DFT results

Within r²SCAN+D3(BJ), Rb3WO3F3 (R3, #146) is found to have an effective mass of electrons of 2.74 m₀.

Within DFT (PBEsol), ZnAlBO4 (I-4, #82) (+1.6% isotropic strain within the (001) plane) is found to have a computed bandgap of 3.91 eV.

Within r2SCAN meta-GGA, BiCuSeO (P4/nmm) (+1.5% biaxial strain in the (001) plane) is found to have a volume of 17.5 Å^3/atom.

Within HSE06 hybrid DFT, Ca2PdCuP2 (P-6m2, #187) is found to have a lowest zone-centre optic mode frequency (negative when imaginary) of 84.72 cm⁻¹.

HfSnGe2O8 (Pmmm, #47) was studied in PET-MAD-S 1.6 (machine-learned potential), where its arithmetic mean of the Voigt and Reuss shear moduli equals 123.5 GPa, its VRH Young's modulus equals 313.7 GPa, its Poisson's ratio (Hill) equals 0.270, its longitudinal sound velocity v_l (polycrystalline) equals 7.326 km s⁻¹, its S-wave velocity of the polycrystalline material equals 4.111 km s⁻¹ and its Debye characteristic temperature from elastic data equals 616.1 K.

magnesium antimonide (P-3m1, #164) (+1.5% [0001] uniaxial strain, lateral dimensions fixed) was studied in PBE0, where its computed bandgap equals 1.24 eV. In experiments on unstrained Mg3Sb2 (P-3m1), the band gap is 0.8 eV.

Within PBE0, Tl2PbI4 (C2/m, #12) is found to have a computed bandgap of 3.29 eV.

Nb2Ni3RhAl6 (I4mm, #107) was studied in r2SCAN meta-GGA, where its lowest zone-centre optic mode frequency (negative when imaginary) equals 127.9 cm⁻¹.

Within HSE06 hybrid DFT, o-MAX TiMo2AlC2 is found to have a ΔH_f of -0.55 eV atom⁻¹.

Within WC, copper germanide (Pm-3m, #221) is found to have a volume of 12.2 Å^3/atom.

Within HSE06 hybrid DFT, TiCu3 (Pm-3m, #221) (in the TiPd3 lattice) (remark: doubtful; without LO-TO splitting) is found to have a highest Γ-point phonon frequency of 207 cm⁻¹.

Lu6N3S2O (C2/m, #12) was studied in DFT (PBEsol), where its electronic density of states near the Fermi level (within about 0.4 eV) equals 0.246 states/eV per atom, its arithmetic mean of the Voigt and Reuss shear moduli equals 101.0 GPa, its VRH Young's modulus equals 247.2 GPa, its Poisson's ratio (Hill) equals 0.223, its longitudinal sound velocity v_l (polycrystalline) equals 5.084 km s⁻¹ and its S-wave velocity of the polycrystalline material equals 3.034 km s⁻¹.

Within SevenNet-0 (machine-learned potential), Cd5BeS4Se2 (Pmm2, #25) is found to have a volume of 25.1 Å^3/atom.

SrMoF6 (I4/m, #87) was studied in DFT (PBEsol), where its compression modulus equals 38 GPa.

Ga4AlN2As3 (R3m, #160) (+1% isotropic strain within the (0001) plane) was studied in DFT (PBEsol) (remark: without LO-TO splitting), where its highest Γ-point phonon frequency equals 677 cm⁻¹.

Within r²SCAN+D3(BJ), Ca2CdI6 (C2/m, #12) is found to have an a-axis length of 15.95 Å, a unit cell dimension b of 4.391 Å, a c-axis lattice parameter of 10.36 Å, a mass density of 4.501 g/cm³, a mean nearest-neighbour distance of 3.065 Å and a cell angle beta (conventional cell) of 104.1 degrees.